DFT results

Within transition-state theory on r2SCAN+rVV10, the etch step (*O)2SiF(OH) + HCl(g) → (*O)2SiClF + H2O(g) (HCl replacing OH) on a-SiO2 with 4.1 OH/nm² (site with one Si atom initially bonded to one F (1.59 Å) and three O (1.59, 1.61, 1.63 Å), 1.45 nm² surface cell) (remark: this method missed its lab check on barriers; one patch of a glass that a learned potential made; one site of one small amorphous model; the reference surface relaxed to a lower form; the surface is metastable, as it has a lower form) is found to have a log10 of the rate in s⁻¹ at which a free site reacts over the barrier with the gas at 1 Torr, 25 °C of -6.0, a log10 of the rate in s⁻¹ at which a free site reacts over the barrier with the gas at 1 Torr, 250 °C of -2.6, a log10 of the rate in s⁻¹ at which a free site reacts over the barrier with the gas at 1 Torr, 600 °C of -0.7, a log10 of the kinetic constant in s⁻¹ for the adsorbed molecule passing over the barrier at 25 °C of -1.5, a log10 of the kinetic constant in s⁻¹ for the adsorbed molecule passing over the barrier at 250 °C of 4.0 and a log10 of the kinetic constant in s⁻¹ for the adsorbed molecule passing over the barrier at 600 °C of 6.9.
SrHfO3 in the perovskite structure with 1 Y and 1 F substituting for Hf and O, respectively, per 8 f.u. (lowest-energy config. found, stress = 0, SG P1, pseudocubic a ≤ b ≤ c) was studied in DFT-LDA (remark: the same calculation in r2SCAN+rVV10 missed its lab check), where its ω_soft (E ∥ a) equals 195 cm-1, its b-axis soft-mode frequency equals 237 cm-1, its soft-mode wavenumber along c equals 194 cm-1, its fraction of the a-axis ionic permittivity due to the soft mode equals 0.18, its relative weight of the soft mode in the phonon part of the permittivity (E ∥ b) equals 0.09 and its fractional soft-mode contribution to ε_ion along c equals 0.13.